## BaS3Ti [Pm-3m, cubic]
r2SCAN+rVV10 results
magnetic moment per atom: 0.00 μB/atom

## Sc2Cr3O12 [R32]
r2SCAN+U results
magnetic moment per atom: 0.00 μB/atom

## Cr2HMoO6 [Pmn2_1, orthorhombic]
r2SCAN+U results
magnetic moment per atom: 0.70 μB/atom

## cubic Laves phase Co2Ta
PBE results
magnetic moment per atom: 0.22 μB/atom

## AgCd2F6 [C2/m, monoclinic]
r2SCAN results
magnetic moment per atom: 0.00 μB/atom

## O7PtS2 [Pnc2, orthorhombic]
r2SCAN+rVV10 results
magnetic moment per atom: 0.00 μB/atom

## GeNaO5Sb [C2/c, monoclinic]
r2SCAN results
magnetic moment per atom: 0.00 μB/atom

## Mn5O12Ta2 [R-3, rhombohedral]
r2SCAN results
magnetic moment per atom: 0.00 μB/atom

## F6FeMn [P-42_1m, tetragonal]
r2SCAN+U results
magnetic moment per atom: 0.00 μB/atom

## FSbScY [I4/mmm, tetragonal]
r2SCAN+rVV10 results
remark: the magnetic order is undecided
magnetic moment per atom: 0.15 μB/atom

## AsNSr3 [Pm-3m, cubic]
PBE results
magnetic moment per atom: 0.00 μB/atom

## As5CrLa3 [P6_3/mcm, hexagonal]
r2SCAN results
magnetic moment per atom: 0.00 μB/atom